Simulation summary

r2SCAN gives the (100) surface of MgZnGaS3Cl (Pc) a specific surface energy of 0.05 J/m^2.

r2SCAN gives Na2LiTi3C3 (Cmcm) (without spin polarization) an average volume per atom of 17.1 Å³/atom.

r2SCAN predicts that a (102) slab of BiCuI4 (P4122) has a specific surface energy of 0.10 J/m^2.

r2SCAN predicts that ScCoP (Pnma) has a bulk modulus B of 154 GPa.

r2SCAN predicts that SrCaCo2Si2 (Pmma) has a shear modulus of 34 GPa and an elastic modulus of 79 GPa.

r2SCAN gives ScTi3Ru6Si2 (Immm) a calculated electronic band gap of 0.00 eV.

r2SCAN predicts that Lu7SnW11SbO48 (P1) has a bulk modulus B of 31 GPa.

r2SCAN predicts that the H_i defect in HfAu3 (Pmmn) has a H binding energy (one added atom) of -0.79 eV, a relaxation volume Ω_rel of an interstitial hydrogen atom of 4.7 Å^3 and a M_tot(host cell + one H atom) − M_tot(host cell) of 0.00 Bohr magnetons.

r2SCAN+rVV10 predicts that a (102) slab of BaNi2Ge2 (I4/mmm) (without spin polarization) has a specific surface energy of 1.06 J/m^2.

r2SCAN+rVV10 gives Ca5In2Sb6 (Pbam) a heat of formation of -0.94 eV/atom.

r2SCAN gives a (001) slab of CaAl4SiN6 (P21) a specific surface energy of 1.62 J/m^2.

r2SCAN predicts that Ni2IrGa3 (Cmmm) has a heat of formation of -0.43 eV/atom.

r2SCAN+rVV10 predicts that Cs3Mg2ZnAs3 (C2/m) has a magnetization M of 0.00 μB/atom.

r2SCAN+U gives Ti3O4 (Pmmm) a heat of formation of -2.92 eV/atom.

r2SCAN gives Ta3SnB (Cmcm) a bulk modulus B of 155 GPa.

r2SCAN predicts that Ba8Ca3HgSe4O24 (Pm-3m) has a heat of formation of -2.20 eV/atom.